Crystal	Symmetry	Method	Volume [Å³/atom]
tetragonal Ir2Mg2SrB	P4/mmm, No. 123	r2SCAN	18.6
La2CoCuC	P4/mmm	r2SCAN	20.5
orthorhombic AlRh2Zr2	Immm, No. 71	r2SCAN	17.8
orthorhombic V5Nb5Ge6	Amm2, No. 38	r2SCAN	15.3
monoclinic Mo2InBi3O12	C2/c, No. 15	r2SCAN	14.3
rhombohedral BiDy3Tl4S8	R-3m, No. 166	r2SCAN+rVV10	25.9
tetragonal V2ThHgO8	I-4m2, No. 119	r2SCAN	14.2
MnIn2F4	I4/mmm	r2SCAN+U	17.3
tetragonal Zn3Co4Ti	I4/mmm, No. 139	r2SCAN	12.1
orthorhombic BiTi4N	Cmcm, No. 63	r2SCAN	16.6
orthorhombic Pt3PdGe2	Pmc21, No. 26	r2SCAN	15.5
orthorhombic Ac2ClF5	Immm, No. 71	r2SCAN	19.3